Computed values

ZrNCl, ultrathin sheet by PBEsol => IP 6.7 eV
ordered Mg$_{0.5}$Cd$_{0.5}$Se$_{0.5}$Te$_{0.5}$ (P3m1) by PBEsol+D3(BJ) (remark: doubtful) => mean clamped-ion dielectric constant 6.731, static refractive index n(0) averaged over directions 2.595
Pt$_6$GeSi$_2$ (P31m), at 8 GPa by MS2 => calculated E$_g$ 0.0 eV
antifluorite Rb$_2$O (Fm-3m) by PBEsol => calculated direct band gap 2.211 eV